Computed values

Q: What does transition-state theory on r2SCAN+rVV10 give for the reaction Si-H + NH3 → Si-NH2 + H2 of one molecule with one Si-H bond in non-crystalline SiC hydrogenated to 42 at.% H (cell formula Si40C44H60) (one 1.49 Å bond chosen for a low-energy saddle point, first coordination shell 1 H + 3 C around the attacked Si and 1 Si around the leaving H) (remark: not checked against measurements; the glass is a bond-switching model; the highest of 2 saddles; rough, as the saddle's unstable mode wasn't resolved; no tunnelling or back reaction)?
A: The log10 prefactor (s⁻¹, incl. ZPE term, 900 °C) is 10.5.

Task: estimate the transition-state theory on r2SCAN+rVV10 result for the reaction Ti-O + H2O → Ti-OH + H-O of one molecule with one Ti-O bond in TiO2 in the amorphous state (at one Ti–O–Ti linkage of 146°, 1.82 Å breaking bond selected for a low-energy final state, target Ti bonded to 5 O, leaving O to 2 Ti) (remark: not checked against measurements; a learned potential made the glass; other bonds change too; the attacked bond doesn't fully break; no tunnelling or back reaction).
Answer: log10 prefactor (s⁻¹, incl. ZPE term, 25 °C) 13.7, log10 prefactor (s⁻¹, incl. ZPE term, 400 °C) 13.3 and log10 prefactor (s⁻¹, incl. ZPE term, 900 °C) 13.1

Q: What does transition-state theory on r2SCAN+rVV10 give for the reaction P-O + H2 → P-H + H-O of one molecule with one P-O bond in PSG with a 1:8 P:Si atomic ratio (modeled as Si32P4O74) (at one 1.55 Å bond between the attacked P (bonded to 4 O) and the leaving O (bonded to 1 P and 1 Si, bond angle 147°), selected for its low transition state) (remark: not checked against measurements; the glass is a bond-switching model; the highest of 2 saddles; the H passes by way of another atom; a higher saddle may lie on the way; no tunnelling or back reaction)?
A: The log10 prefactor (s⁻¹, incl. ZPE term, 900 °C) is 11.3.

Q: What does transition-state theory on r2SCAN+rVV10 give for the reaction Si-C + HCl → Si-Cl + H-C of one molecule with one Si-C bond in organosilicate glass (SiCOH) with CH2 as a quarter of its bridges (modelled as Si32C16O48H32) (at one 1.87 Å bond picked for a low transition state, with the attacked Si bonded to 2 O and 2 C, and the leaving C to 2 H and 2 Si at angles of 108°, 108° and 120° to the bond) (remark: not checked against measurements; the glass is a bond-switching model; no tunnelling or back reaction)?
A: The log10 prefactor (s⁻¹, incl. ZPE term, 25 °C) is 12.1, the base-10 logarithm of the unimolecular rate constant in s⁻¹ for reaction of the pre-reactive complex at 400 °C is 2.2, the lg r at 400 °C (reaction frequency r per bond in s⁻¹, gas uptake equilibrated at 1 bar) is -3.0, the log10 prefactor (s⁻¹, incl. ZPE term, 400 °C) is 12.5, the base-10 logarithm of the unimolecular rate constant in s⁻¹ for reaction of the pre-reactive complex at 900 °C is 6.7 and the lg r at 900 °C (reaction frequency r per bond in s⁻¹, gas uptake equilibrated at 1 bar) is 0.8.

Task: estimate the transition-state theory on r2SCAN+rVV10 result for the reaction Si-O + H2O → Si-OH + H-O of one molecule with one Si-O bond in hydrogen-free silicon oxycarbide glass with 9 atomic percent carbon (simulated as Si42C10O64) (a single typical 1.61 Å bond between the attacked Si (bound to 4 O) and the leaving O (bound to 2 Si, bond angle 129°)) (remark: not checked against measurements; the glass is a bond-switching model; the attacked bond doesn't fully break; no tunnelling or back reaction).
Answer: log10 prefactor (s⁻¹, incl. ZPE term, 900 °C) 11.4

Task: estimate the transition-state theory on r2SCAN+rVV10 result for the reaction Si-C + NH3 → Si-NH2 + H-C of one molecule with one Si-C bond in amorphous SiOCN containing 11 atomic percent hydrogen (modeled as Si40O40N18C10H14) (for one 1.86 Å bond taken as typical, with C (coordinated to 2 H and 2 Si, at 109°, 110° and 112° to the bond) displaced from the attacked Si (coordinated to 2 O, 1 N and 1 C)) (remark: not checked against measurements; the glass is a bond-switching model; no tunnelling or back reaction).
Answer: log10 prefactor (s⁻¹, incl. ZPE term, 25 °C) 13.9, base-10 logarithm of the unimolecular rate constant in s⁻¹ for reaction of the pre-reactive complex at 400 °C -6.1, lg r at 400 °C (reaction frequency r per bond in s⁻¹, gas uptake equilibrated at 1 bar) -9.4, log10 prefactor (s⁻¹, incl. ZPE term, 400 °C) 12.7, base-10 logarithm of the unimolecular rate constant in s⁻¹ for reaction of the pre-reactive complex at 900 °C 1.6 and lg r at 900 °C (reaction frequency r per bond in s⁻¹, gas uptake equilibrated at 1 bar) -3.1

Q: What does transition-state theory on r2SCAN+rVV10 give for the reaction Si-H + HCl → Si-Cl + H2 of one molecule with one Si-H bond in a-SiCN:H (39 at.% H, Si36N22C28H54) (one typical bond, r(Si–H) = 1.49 Å, CN(attacked Si) = 1 H + 2 N + 1 C, CN(leaving H) = 1 Si) (remark: not checked against measurements; the glass is a bond-switching model; no tunnelling or back reaction)?
A: The log10 prefactor (s⁻¹, incl. ZPE term, 900 °C) is 13.8.

Task: estimate the transition-state theory on r2SCAN+rVV10 result for the reaction Si-O + HF → Si-F + H-O of one molecule with one Si-O bond in amorphous fluorinated silicon oxide (SiOF) with 7 at.% fluorine (simulation cell Si36F8O68) (a single typical 1.62 Å bond between the attacked Si (bound to 4 O) and the leaving O (bound to 2 Si, bond angle 142°)) (remark: not checked against measurements; the glass is a bond-switching model; no tunnelling or back reaction).
Answer: log10 prefactor (s⁻¹, incl. ZPE term, 25 °C) 12.6, base-10 logarithm of the unimolecular rate constant in s⁻¹ for reaction of the pre-reactive complex at 400 °C 1.2, lg r at 400 °C (reaction frequency r per bond in s⁻¹, gas uptake equilibrated at 1 bar) -1.4, log10 prefactor (s⁻¹, incl. ZPE term, 400 °C) 11.8, base-10 logarithm of the unimolecular rate constant in s⁻¹ for reaction of the pre-reactive complex at 900 °C 5.4 and lg r at 900 °C (reaction frequency r per bond in s⁻¹, gas uptake equilibrated at 1 bar) 1.5

Task: estimate the transition-state theory on r2SCAN+rVV10 result for the reaction Hf-O + NH3 → Hf-NH2 + H-O of one molecule with one Hf-O bond in amorphous HfO2 (at one 2.2 Å bond picked as typical, with the attacked Hf bonded to 6 O, and the leaving O to 4 Hf at angles of 99°, 102° and 105° to the bond) (remark: not checked against measurements; a learned potential made the glass; other bonds change too; includes the molecule's move from another atom, where it may react more easily; the attacked bond doesn't fully break; no tunnelling or back reaction).
Answer: log10 prefactor (s⁻¹, incl. ZPE term, 25 °C) 14.9, log10 prefactor (s⁻¹, incl. ZPE term, 400 °C) 13.8 and log10 prefactor (s⁻¹, incl. ZPE term, 900 °C) 13.5

Task: estimate the transition-state theory on r2SCAN+rVV10 result for the reaction Si-H + H2O → Si-OH + H2 of one molecule with one Si-H bond in a-SiN:H ([H] = 20 at.%, cell composition Si44N62H26) (one site selected for low final-state energy, d(Si–H) = 1.48 Å, attacked Si with 1 H and 3 N neighbors, leaving H with 1 Si) (remark: not checked against measurements; the glass is a bond-switching model; no tunnelling or back reaction).
Answer: log10 prefactor (s⁻¹, incl. ZPE term, 25 °C) 13.7, base-10 logarithm of the unimolecular rate constant in s⁻¹ for reaction of the pre-reactive complex at 400 °C -1.9, lg r at 400 °C (reaction frequency r per bond in s⁻¹, gas uptake equilibrated at 1 bar) -3.7, log10 prefactor (s⁻¹, incl. ZPE term, 400 °C) 12.4, base-10 logarithm of the unimolecular rate constant in s⁻¹ for reaction of the pre-reactive complex at 900 °C 3.8 and lg r at 900 °C (reaction frequency r per bond in s⁻¹, gas uptake equilibrated at 1 bar) 0.2

Task: estimate the transition-state theory on r2SCAN+rVV10 result for the reaction P-O + H2 → P-H + H-O of one molecule with one P-O bond in BPSG (Si28B6P4O75 model, Si:B:P = 14:3:2) (at one 1.58 Å bond between the attacked P (bonded to 4 O) and the leaving O (bonded to 1 P and 1 Si, bond angle 122°), selected for its low transition state) (remark: not checked against measurements; the glass is a bond-switching model; the highest of 3 saddles; the H passes by way of another atom; a higher saddle may lie on the way; no tunnelling or back reaction).
Answer: log10 prefactor (s⁻¹, incl. ZPE term, 900 °C) 10.4

Q: What does transition-state theory on r2SCAN+rVV10 give for the reaction Si-OH + H2O → Si-OH + H2O of one molecule with one Si-OH bond in amorphous SiO2 (OH/Si = 1/6, modeled as Si36O75H6) (at one typical 1.62 Å bond of the attacked SiO4 unit, leaving O attached to 1 H and 1 Si, its other bond at 118° to this one) (remark: not checked against measurements; the glass is a bond-switching model; the highest of 2 saddles; no tunnelling or back reaction)?
A: The log10 prefactor (s⁻¹, incl. ZPE term, 25 °C) is 14.0, the base-10 logarithm of the unimolecular rate constant in s⁻¹ for reaction of the pre-reactive complex at 400 °C is 2.1, the lg r at 400 °C (reaction frequency r per bond in s⁻¹, gas uptake equilibrated at 1 bar) is -2.4, the log10 prefactor (s⁻¹, incl. ZPE term, 400 °C) is 13.1, the base-10 logarithm of the unimolecular rate constant in s⁻¹ for reaction of the pre-reactive complex at 900 °C is 6.5 and the lg r at 900 °C (reaction frequency r per bond in s⁻¹, gas uptake equilibrated at 1 bar) is 0.6.

Task: estimate the transition-state theory on r2SCAN+rVV10 result for the reaction Ta-O + H2O → Ta-OH + H-O of one molecule with one Ta-O bond in Ta2O5 in the amorphous state (breaking one 2.06 Å bond, chosen for its low saddle-point energy, between an attacked Ta with 5 O ligands and a leaving O linking 2 Ta at an angle of 139°) (remark: not checked against measurements; a learned potential made the glass; other bonds change too; includes the molecule's move from another atom, where it may react more easily; the attacked bond doesn't fully break; no tunnelling or back reaction).
Answer: log10 prefactor (s⁻¹, incl. ZPE term, 25 °C) 14.7, log10 prefactor (s⁻¹, incl. ZPE term, 400 °C) 13.6 and log10 prefactor (s⁻¹, incl. ZPE term, 900 °C) 13.3

Q: What does transition-state theory on r2SCAN+rVV10 give for the reaction Si-N + H2O → Si-OH + H-N of one molecule with one Si-N bond in silicon-rich hydrogenated amorphous silicon nitride (SiN:H) with 13% H (modelled as Si52N56H16) (at one 1.78 Å bond picked for a low transition state, with the attacked Si bonded to 3 N and 1 Si, and the leaving N to 3 Si at angles of 103° and 113° to the bond) (remark: not checked against measurements; the glass is a bond-switching model; no tunnelling or back reaction)?
A: The log10 prefactor (s⁻¹, incl. ZPE term, 900 °C) is 13.5.

Task: estimate the transition-state theory on r2SCAN+rVV10 result for the reaction Si-CH3 + HCl → Si-Cl + CH4 of one molecule with one Si-CH3 bond in porous organosilicate glass (SiCOH) with two methyl groups to three Si (modelled as Si27C18O45H54) (at one 1.83 Å bond picked as typical, with the attacked Si bonded to 3 O and 1 C, and the leaving C to 3 H and 1 Si at angles of 110°, 110° and 112° to the bond) (remark: not checked against measurements; the glass is a bond-switching model; no tunnelling or back reaction).
Answer: log10 prefactor (s⁻¹, incl. ZPE term, 900 °C) 12.2

Q: What does transition-state theory on r2SCAN+rVV10 give for the reaction B-C + H2O → B-OH + H-C of one molecule with one B-C bond in amorphous SiBCN containing 8 atomic percent hydrogen (modeled as Si28B24N54C8H10) (for one 1.59 Å bond between the attacked B (bound to 2 N, 1 C) and the leaving C (bound to 3 B, 1 Si, at 99°, 116° and 126° to the bond), selected for a low-energy transition state) (remark: not checked against measurements; the glass is a bond-switching model; no tunnelling or back reaction)?
A: The log10 prefactor (s⁻¹, incl. ZPE term, 25 °C) is 15.4, the log10 prefactor (s⁻¹, incl. ZPE term, 400 °C) is 14.2 and the log10 prefactor (s⁻¹, incl. ZPE term, 900 °C) is 14.0.

Task: estimate the transition-state theory on r2SCAN+rVV10 result for the reaction Al-N + H2O → Al-OH + H-N of one molecule with one Al-N bond in AlN in the amorphous state (at one 2.04 Å bond chosen for a low-lying TS, where the attacked Al has 4 N neighbors and the leaving N has 4 Al, at 87°, 114° and 116° to the bond) (remark: not checked against measurements; a learned potential made the glass; no tunnelling or back reaction).
Answer: log10 prefactor (s⁻¹, incl. ZPE term, 25 °C) 13.2, log10 prefactor (s⁻¹, incl. ZPE term, 400 °C) 13.2 and log10 prefactor (s⁻¹, incl. ZPE term, 900 °C) 13.2

Task: estimate the transition-state theory on r2SCAN+rVV10 result for the reaction Si-O + HF → Si-F + H-O of one molecule with one Si-O bond in a-SiOₓ (x = 1.5, Si44O66 model) (a single typical 1.64 Å bond between the attacked Si (bound to 4 O) and the leaving O (bound to 2 Si, bond angle 124°)) (remark: not checked against measurements; the glass is a bond-switching model; the highest of 2 saddles; no tunnelling or back reaction).
Answer: log10 prefactor (s⁻¹, incl. ZPE term, 900 °C) 12.2

Q: What does transition-state theory on r2SCAN+rVV10 give for the reaction Si-O + HCl → Si-Cl + H-O of one molecule with one Si-O bond in organosilicate glass (SiCOH) with one methyl group to three Si (modelled as Si30C10O55H30) (at one 1.62 Å bond picked as typical, with the attacked Si bonded to 4 O, and the leaving O to 2 Si at an angle of 132° to the bond) (remark: not checked against measurements; the glass is a bond-switching model; the highest of 2 saddles; no tunnelling or back reaction)?
A: The log10 prefactor (s⁻¹, incl. ZPE term, 25 °C) is 11.2, the base-10 logarithm of the unimolecular rate constant in s⁻¹ for reaction of the pre-reactive complex at 400 °C is -1.7, the lg r at 400 °C (reaction frequency r per bond in s⁻¹, gas uptake equilibrated at 1 bar) is -6.1, the log10 prefactor (s⁻¹, incl. ZPE term, 400 °C) is 11.7, the base-10 logarithm of the unimolecular rate constant in s⁻¹ for reaction of the pre-reactive complex at 900 °C is 4.2 and the lg r at 900 °C (reaction frequency r per bond in s⁻¹, gas uptake equilibrated at 1 bar) is -1.0.

Q: What does transition-state theory on r2SCAN+rVV10 give for the reaction Si-O + HF → Si-F + H-O of one molecule with one Si-O bond in densified amorphous SiO2 (at one 1.63 Å bond picked as typical, with the attacked Si bonded to 4 O, and the leaving O to 2 Si at an angle of 131° to the bond) (remark: not checked against measurements; the glass is a bond-switching model; the highest of 2 saddles; no tunnelling or back reaction)?
A: The log10 prefactor (s⁻¹, incl. ZPE term, 25 °C) is 13.6, the base-10 logarithm of the unimolecular rate constant in s⁻¹ for reaction of the pre-reactive complex at 400 °C is 2.2, the lg r at 400 °C (reaction frequency r per bond in s⁻¹, gas uptake equilibrated at 1 bar) is -2.1, the log10 prefactor (s⁻¹, incl. ZPE term, 400 °C) is 12.8, the base-10 logarithm of the unimolecular rate constant in s⁻¹ for reaction of the pre-reactive complex at 900 °C is 6.5 and the lg r at 900 °C (reaction frequency r per bond in s⁻¹, gas uptake equilibrated at 1 bar) is 1.2.

Q: What does transition-state theory on r2SCAN+rVV10 give for the reaction Si-O + HF → Si-F + H-O of one molecule with one Si-O bond in Si22C22O33H66 model of organosilicate glass (SiCOH) with a methyl-to-silicon ratio of 1 (at one 1.63 Å bond selected for a low product energy, attacked Si coordinated by 3 O and 1 C, leaving O by 2 Si, Si–O–Si angle 135°) (remark: not checked against measurements; the glass is a bond-switching model; no tunnelling or back reaction)?
A: The log10 prefactor (s⁻¹, incl. ZPE term, 900 °C) is 12.3.

Task: estimate the transition-state theory on r2SCAN+rVV10 result for the reaction Si-H + HF → Si-F + H2 of one molecule with one Si-H bond in a-SiCN:H (21 at.% H, Si46N32C26H28) (at one 1.49 Å bond picked as typical, with the attacked Si bonded to H at 1.49, N at 1.81, C at 1.94 and C at 2.13 Å, and the leaving H to 1 Si) (remark: not checked against measurements; the glass is a bond-switching model; no tunnelling or back reaction).
Answer: log10 prefactor (s⁻¹, incl. ZPE term, 25 °C) 13.4, log10 prefactor (s⁻¹, incl. ZPE term, 400 °C) 13.3 and log10 prefactor (s⁻¹, incl. ZPE term, 900 °C) 13.2

Task: estimate the transition-state theory on r2SCAN+rVV10 result for the reaction Si-N + H2O → Si-OH + H-N of one molecule with one Si-N bond in Hf2Si2O5N2 in the amorphous state (for one typical Si–N bond of length 1.69 Å, Si bound to 2 O and 2 N, departing N bound to 3 Si, Si–N–Si angles of 120° and 151° to this bond) (remark: not checked against measurements; a learned potential made the glass; other bonds change too; includes the molecule's move from another atom, where it may react more easily; the attacked bond doesn't fully break; no tunnelling or back reaction).
Answer: log10 prefactor (s⁻¹, incl. ZPE term, 25 °C) 13.5, log10 prefactor (s⁻¹, incl. ZPE term, 400 °C) 12.9 and log10 prefactor (s⁻¹, incl. ZPE term, 900 °C) 12.7

Task: estimate the transition-state theory on r2SCAN+rVV10 result for the reaction Zn-O + H2O → Zn-OH + H-O of one molecule with one Zn-O bond in Zn2SiO4 in the amorphous state (at one 2.09 Å bond picked for a low product, with the attacked Zn bonded to 4 O, and the leaving O to 1 Si and 2 Zn at angles of 97° and 137° to the bond) (remark: not checked against measurements; a learned potential made the glass; rough, as the saddle's unstable mode wasn't resolved; a higher saddle may lie on the way; no tunnelling or back reaction).
Answer: log10 prefactor (s⁻¹, incl. ZPE term, 25 °C) 13.8, log10 prefactor (s⁻¹, incl. ZPE term, 400 °C) 13.0 and log10 prefactor (s⁻¹, incl. ZPE term, 900 °C) 12.8